DFT results

CrTaN2 (Cm) was studied in MACE-MPA-0 (machine-learned potential), where its energy of formation equals -0.80 eV per atom.
Within HSE06, W5Co (Cmmm) is found to have an energy of formation of 0.10 eV per atom.
ZrNbGe (P4/nmm) was studied in HSE06 (remark: doubtful: it includes the strain energy of another functional's geometry), where its energy of formation equals -0.82 eV per atom.
BaNiPdP4 (I-4m2) was studied in r2SCAN, where its energy of formation equals -0.74 eV per atom.
BaCo2GaAs (Cmme) (spins ferromagnetic) was studied in N12 (remark: doubtful: it includes the strain energy of another functional's geometry), where its energy of formation equals -0.45 eV per atom.
Within PBEsol+D3(BJ), Ba2Mg4PbSn3 (P-4m2) (remark: doubtful: it includes the strain energy of another functional's geometry) is found to have an energy of formation of -0.53 eV per atom.
Within HSE06, FeCuGe (Cmcm) is found to have an energy of formation of 0.04 eV per atom.
In2AlPAs2 (P-3m1) was studied in PBEsol, where its energy of formation equals -0.10 eV per atom.
Within PBEsol, Co3Si2 (R-3m) is found to have an energy of formation of -0.48 eV per atom.
C6H4FNO (P21) was studied in LDA (remark: doubtful: it includes the strain energy of another functional's geometry), where its energy of formation equals -0.17 eV per atom.
Within MACE-MPA-0 (machine-learned potential), RuNb3C2N2 (P3m1) is found to have an energy of formation of -0.32 eV per atom.
Within MACE-MPA-0 (machine-learned potential), In5GaN3As3 (Cm) is found to have an energy of formation of 0.00 eV per atom.